[rev-vdW-DF2] SiH2CH3* → CH3* + SiH2* on the Si-terminated (10-11) surface of hexagonal MoSi2 (remark: this method missed its lab check; the barrier may be far too high, as the path may not begin at the reactant's lowest pose): activation energy (Ea) relative to the adsorbed reactant state = 0.82 eV
[RPBE//rev-vdW-DF2] SiCl3F* dissociation into SiCl3* and F* on the Si-terminated C49-TiSi2(021) surface (a < c < b) (remark: DFT didn't follow the whole path; the reactant is unbound in this method, so this means little): activation energy (Ea) relative to the adsorbed reactant state = 0.87 eV
[r2SCAN+rVV10//rev-vdW-DF2] reaction AlH(iPr-amd)* → AlH* + iPr-amd* on Al/Ni-terminated NiAl(110), iPr-amd: N,N'-diisopropylacetamidinate (remark: the same calculation in rev-vdW-DF2 missed its lab check; the saddle has no imaginary mode on a rigid slab): activation energy (Ea) relative to the adsorbed reactant state = 2.11 eV
[RPBE//rev-vdW-DF2] the reaction AlH3Cl* → AlH3* + Cl* on Al-terminated Al3Ti(110): activation energy (Ea) relative to the adsorbed reactant state = 0.34 eV
[rev-vdW-DF2] C–H bond cleavage in adsorbed cyclopentadiene to give adsorbed Cp and H on Co/Si-terminated CoSi(100) (remark: this method missed its lab check): activation energy (Ea) relative to the adsorbed reactant state = 0.67 eV, Ea,app (from the gas-phase reactant) = -0.90 eV
[optB88-vdW//rev-vdW-DF2] the reaction N2H4* → 2 NH2* on Ru(0001) precovered with 0.6 cymene per nm², 1.59 nm² cell, cymene: p-cymene (remark: the same calculation in rev-vdW-DF2 missed its lab check on clean surfaces' barriers): activation energy (Ea) relative to the adsorbed reactant state = 0.25 eV, reverse reaction barrier with respect to separately adsorbed products = 2.06 eV
[RPBE//rev-vdW-DF2] reaction Ir(acac)2* → Ir(CH3C(O)CHC(CH2)O)(acac)* + H* on Al/Ir-terminated IrAl(110), acac: acetylacetonate: activation energy (Ea) relative to the adsorbed reactant state = 0.50 eV
[optB88-vdW//rev-vdW-DF2] CNH2* dissociation to CNH* + H* on the CoAl(110) surface exposing both Al and Co (remark: the same calculation in rev-vdW-DF2 missed its lab check): activation energy (Ea) relative to the adsorbed reactant state = 1.47 eV
[optB88-vdW//rev-vdW-DF2] reaction Al(acac)(CH3)* → Al(acac)* + CH3* on Al-terminated RuAl(100), acac: acetylacetonate (remark: the same calculation in rev-vdW-DF2 missed its lab check): activation energy (Ea) relative to the adsorbed reactant state = 1.66 eV
[optB88-vdW//rev-vdW-DF2] dissociation of adsorbed CH3N into adsorbed CH3 and an adsorbed N atom on Ni-terminated δ-Ni2Si(100) (axes b < a < c) (remark: the same calculation in rev-vdW-DF2 missed its lab check): activation energy (Ea) relative to the adsorbed reactant state = 1.48 eV
[optB88-vdW//rev-vdW-DF2] CHCCCCH* dissociation into CHCCC* and CH* on Mo(110) (remark: the same calculation in rev-vdW-DF2 missed its lab check): activation energy (Ea) relative to the adsorbed reactant state = 0.51 eV
[rev-vdW-DF2] CH3N(CH)CH2* → CH3NCH2* + CH* on Al/Rh-terminated RhAl(110) (remark: this method missed its lab check): activation energy (Ea) relative to the adsorbed reactant state = 1.33 eV
[r2SCAN+rVV10//rev-vdW-DF2] *NH2 → *NH + *H on CoSi2(111) (Si-terminated) (remark: the same calculation in rev-vdW-DF2 missed its lab check): activation energy (Ea) relative to the adsorbed reactant state = 1.61 eV
[RPBE//rev-vdW-DF2] the reaction CH2NHC* → CHNHC* + H* on Ir(111): activation energy (Ea) relative to the adsorbed reactant state = 0.75 eV
[RPBE//rev-vdW-DF2] CH3CHCH2N(CH3)CH3* → CH3CHCH2* + N(CH3)2* on Al-terminated θ-CuAl2(001): activation energy (Ea) relative to the adsorbed reactant state = 1.00 eV
[optB88-vdW//rev-vdW-DF2] Ta(NH3)Cl3* dissociation to Ta(NH2)Cl3* + H* over ε-TaN(10-11) with N termination (remark: the same calculation in rev-vdW-DF2 missed its lab check; further bonds break past the saddle): activation energy (Ea) relative to the adsorbed reactant state = 0.70 eV